Task: estimate the DFT (r2SCAN) result for ordered MgS0.25Se0.75 (space group No. 221) (at 12 GPa).
Answer: lowest ω_opt(Γ) (< 0 if imaginary) 97.59 cm^-1, isotropic average of the lattice thermal conductivity tensor at 300 K 23.86 W/mK and average lattice thermal conductivity of the isotopically pure crystal at 300 K 25.09 W/mK

Q: What does PET-OMat-S (machine-learned potential) give for Cu2Ag5 (space group No. 12)?
A: The lowest ω_opt(Γ) (< 0 if imaginary) is 65.25 cm^-1.